- Ca3Ga2Al4 in C2/m, No. 12: DFT (r2SCAN) plasma frequency ωp 2.99 eV, r.m.s. Fermi speed 5.17 ×10⁵ m/s, ρλ 30.1 ×10⁻¹⁶ Ω m², plasma frequency along the direction where it is lowest 2.50 eV, largest intraband plasma frequency 3.55 eV, resistivity × MFP along the best axis 21.5 ×10⁻¹⁶ Ω m²
- LaNi2GeP in P4/nmm, No. 129: DFT (r2SCAN) Ge NQCC (absolute value) 55.8 MHz, Ge NQR frequency ν_NQR (highest line) 9.30 MHz, Vzz at the P nucleus 1.17 ×10²¹ V/m², quadrupole asymmetry parameter for phosphorus 0.00
- TlHgAuS2 in P2/c: r2SCAN+rVV10 ⟨V_Bader⟩(Tl) 28.7 Å^3, ⟨V_Bader⟩(Hg) 22.4 Å^3, ⟨V_Bader⟩(Au) 25.7 Å^3, ⟨V_Bader⟩(S) 24.4 Å^3
- NaZn5 in P6/mmm, No. 191: DFT (r2SCAN) average Bader charge of Na 0.81 e, average Bader charge of Zn -0.16 e
- BaPbCd2F8 in I-4m2, No. 119: DFT (r2SCAN) ⟨V_Bader⟩(Ba) 22.8 Å^3, ⟨V_Bader⟩(Pb) 20.6 Å^3, ⟨V_Bader⟩(Cd) 14.6 Å^3, ⟨V_Bader⟩(F) 14.1 Å^3
- Ca2NiTeO6 in P2_1/c, No. 14: r2SCAN+U electron effective mass along [010] 0.50 m_0, effective mass of electrons at an angle of 2° to the crystallographic c axis 0.60 m_0, effective mass of electrons at an angle of 2° to the normal of the (100) plane 0.61 m_0
- TbPdIn in P-62m, No. 189: DFT (r2SCAN) DOS(EF) 0.82 per eV per atom
- Ba3O2Br2 in C2/m, No. 12: DFT (r2SCAN) r2SCAN band gap without spin-orbit coupling 2.91 eV
- CsCoAmS3 in Cmcm: r2SCAN+rVV10 DOS(EF) 0.39 per eV per atom
- Au2AgSn in Fm-3m: DFT (r2SCAN) closest Au–Ag contact distance 2.93 Å, closest Au–Sn contact distance 2.93 Å
- Na5PbO5 in C2/m, No. 12: DFT (r2SCAN) DOS at EF with SOC 0.26 per eV per atom
- ScZrMo2C3 in Cm, No. 8: DFT (r2SCAN) ⟨V_Bader⟩(Sc) 10.0 Å^3, ⟨V_Bader⟩(Zr) 13.1 Å^3, ⟨V_Bader⟩(Mo) 15.7 Å^3, ⟨V_Bader⟩(C) 12.4 Å^3
- HfFe4Ga in F-43m, No. 216: DFT (r2SCAN) absorptive part of the interband relative permittivity at 0.5 eV 87, absorptive part of the interband relative permittivity at 0.75 eV 77, absorptive part of the interband relative permittivity at 1 eV 46, absorptive part of the interband relative permittivity at 1.25 eV 29, absorptive part of the interband relative permittivity at 1.5 eV 29, absorptive part of the interband relative permittivity at 2 eV 23
- BaPtAsO6 in P312, No. 149: DFT (r2SCAN) Ba 5d PDOS at EF (states/eV/Ba atom) 0.014, Pt 5d PDOS at EF (states/eV/Pt atom) 0.45, As 4s PDOS at EF (states/eV/As atom) 0.002, As 4p PDOS at EF (states/eV/As atom) 0.011, O 2p PDOS at EF (states/eV/O atom) 0.13
- Ir2GaAl3 in Pmc2_1, No. 26: DFT (r2SCAN) bulk modulus K 172 GPa
- Fe5Ga3Si2 in Cmcm, No. 63: DFT (r2SCAN) net spin moment 0.00 μB/atom
- BaSr5Ag6 in Cmmm, No. 65: DFT (r2SCAN) Vzz at the Ba nucleus -0.54 ×10²¹ V/m², quadrupole asymmetry parameter for barium 0.55, Ba NQCC (absolute value) 3.09 MHz, Ba NQR frequency ν_NQR (highest line) 1.62 MHz
- Hf4InC2S in P-6m2, No. 187: DFT (r2SCAN) average Bader charge of Hf 1.74 e, average Bader charge of In -0.93 e, average Bader charge of C -2.30 e, average Bader charge of S -1.42 e
- RhGa6 in C2/c, No. 15: DFT (r2SCAN) absorptive part of the interband relative permittivity at 0.5 eV 114, absorptive part of the interband relative permittivity at 0.75 eV 76, absorptive part of the interband relative permittivity at 1 eV 55, absorptive part of the interband relative permittivity at 1.25 eV 50, absorptive part of the interband relative permittivity at 1.5 eV 45, absorptive part of the interband relative permittivity at 2 eV 35
- RaNiH4 in Cmcm, No. 63: DFT (r2SCAN) Vzz at the Ra nucleus 14.9 ×10²¹ V/m², quadrupole asymmetry parameter for radium 0.31, Vzz at the Ni nucleus 12.8 ×10²¹ V/m², quadrupole asymmetry parameter for nickel 0.67, Ni NQCC (absolute value) 50.3 MHz, Ni NQR frequency ν_NQR (highest line) 27.0 MHz
- La6Mg23Te in Fm-3m, No. 225: DFT (r2SCAN) plasma frequency ωp 1.83 eV, r.m.s. Fermi speed 2.31 ×10⁵ m/s, ρλ 37.7 ×10⁻¹⁶ Ω m²
- Dy2Te5O13 in P-1, No. 2: hybrid DFT (HSE06) (remark: 4f levels left out) calculated band gap 4.18 eV
- Na2La2PaSe6 in C2/m: r2SCAN+rVV10 shifted to the HSE06 gap calculated energy difference ΔE (absorption onset minus band gap) 0.05 eV, lowest photon energy with direct absorption coefficient α_dir ≥ 10 μm⁻¹ 4.20 eV, direct absorption coefficient at 589 nm 0.89 per μm, theoretical maximum power conversion efficiency of a 0.5 μm thick solar cell from direct absorption 15.7 %
- PbAmI4 in C2/m, No. 12: r2SCAN+rVV10 shifted to the HSE06 gap n (λ = 589 nm, E nearly ⊥ bc) 2.32, n at 589 nm along the indicatrix axis 3° from the crystallographic c axis 2.45, refractive index for 589 nm light polarised parallel to the b-axis 2.72
- Ba2V2Te2O11 in P21/m: DFT (r2SCAN) m*h,b 2.8 m_0, hole band mass in a direction inclined at 11° to [100] 9.7 m_0, mh at 11° to the (001) plane normal 32 m_0
- La3Zn4Si2 in C2/m, No. 12: DFT (r2SCAN) ΔEf -0.59 eV atom⁻¹
- Sc2VTe4 in Cm: r2SCAN+rVV10 average volume per atom 27.4 Å³ per atom
- MnSnSb in Fmmm, No. 69: DFT (r2SCAN) elastic stiffness C44 40.4 GPa, elastic stiffness C55 7.7 GPa, elastic stiffness C66 23.3 GPa
- Sr2PdPt3Zn4 in P-4m2, No. 115: DFT (r2SCAN) Vzz at the Sr nucleus -0.98 ×10²¹ V/m², quadrupole asymmetry parameter for strontium 0.44, Sr NQCC (absolute value) 7.24 MHz, Sr NQR frequency ν_NQR (highest line) 1.19 MHz, Vzz at the Pd nucleus 9.46 ×10²¹ V/m², quadrupole asymmetry parameter for palladium 0.00
- DyMn2Ge2 in I4/mmm, No. 139: DFT (r2SCAN) elastic stiffness C11 155 GPa, elastic stiffness C12 51.1 GPa, elastic stiffness C13 51.3 GPa, elastic stiffness C33 159 GPa, elastic stiffness C44 50.6 GPa, elastic stiffness C66 50.9 GPa
- C17H18OS2 in Iba2, No. 45: r2SCAN+rVV10 S NQCC (absolute value) 44.4 MHz, S NQR frequency ν_NQR (highest line) 23.5 MHz
- Pd3ScO6 in Cmmm, No. 65: DFT (r2SCAN) elastic stiffness C11 310 GPa, elastic stiffness C12 153 GPa, elastic stiffness C13 162 GPa, elastic stiffness C22 350 GPa, elastic stiffness C23 138 GPa, elastic stiffness C33 292 GPa